Computed values

| compound | symmetry | system | theory | remark | result |
|---|---|---|---|---|---|
| Zr₆C₂N | P-31m | - | r²SCAN | - | lattice constant c 5.382 Å |
| Ta₂RuSi₂ | C2/m | - | HSE | - | density of states within about 0.2 eV of the Fermi energy 0.319 states/eV per atom |
| KGaPo₂(101) surface | I4/mcm | 8.2-Å-thick slab | GGA-PBEsol | - | surface energy σ 0.29 J/m2 |
| LaZrTe3 | C2/m | Ti substituting for Zr, 1 in 6 | GGA-PBEsol | - | density of states within about 0.4 eV of the Fermi energy 0.515 states/eV per atom; spin polarization P close to the Fermi level 4.41 %; total magnetization of the cell 0.987 Bohr magnetons; max. atomic spin moment m_s 0.662 Bohr magnetons |
| KNaHg₂Br₆ | R-3 | neutral mercury vacancy defect, 40 atoms/cell | MS2 | - | total magnetization of the cell 2 Bohr magnetons; max. atomic spin moment m_s 0.132 Bohr magnetons |
| WAs₂ (tungsten diarsenide) | C2/m | tungsten-site yttrium, sublattice concentration 1/12 | r²SCAN | - | lattice constant a 9.176 Å; unit-cell edge length b 3.382 Å; lattice constant c 7.749 Å; ⟨d⟩ from the doped site to its 11 NNs 2.926 Å; ΔV_atom/V_atom 2.570 % |
| Ta₃Si₅Ge | C2 | - | GGA-PBEsol | - | polycrystalline P-wave velocity 6.327 km/s; transverse elastic wave velocity in the polycrystal 3.875 km/s; Debye temperature Θ_D from the average sound velocity 521.7 K |
| SnGe₂Si₇ | Imm2 | silicon-site gallium (site 4 of 7), sublattice concentration 1/35 | GGA-PBEsol | doubtful | substitutional energy 0.23 eV |
| In₈P₄As₃Sb | P3m1 | neutral indium-on-arsenic antisite defect (site 1 of 3), pure-element reservoirs, 48-atom supercell | r²SCAN | doubtful | ΔE_f 2.30 eV |
| NbMo | - | (110) film, about 9 Å thick, with W for the outermost Nb | vdW-DF-cx | doubtful | density of states within about 0.2 eV of the Fermi energy 0.670 states/eV per atom |
| Sc2Cu3Al | P63/mmc | neutral Al-on-Sc antisite, 36-atom cell | GGA-PBEsol | - | density of states within about 0.4 eV of the Fermi energy 0.709 states/eV per atom |
| Au3CuIn | P21/c | - | BEEF-vdW | doubtful: it includes the strain energy of another functional's geometry | ΔE_f -0.05 eV/atom |
| Y₂S₂Se | Immm | - | rev-vdW-DF2 | doubtful | hole conductivity effective mass (directional harmonic mean) 0.662 m_0 |
| Cu₂HgGeSSe₃(010) surface | Cm | 4.0-Å-thick slab | r²SCAN | - | surface energy σ 0.39 J/m2 |
| Sc₄ZrZn(110) surface | P4/mmm | 9.1-Å-thick slab | vdW-DF-C09 | - | density of states within about 0.2 eV of the Fermi energy 1.432 states/eV per atom |
| Co3SiGe2 | P-3m1 | - | GGA-PBEsol | - | theoretical VBM–CBM gap 0.00 eV |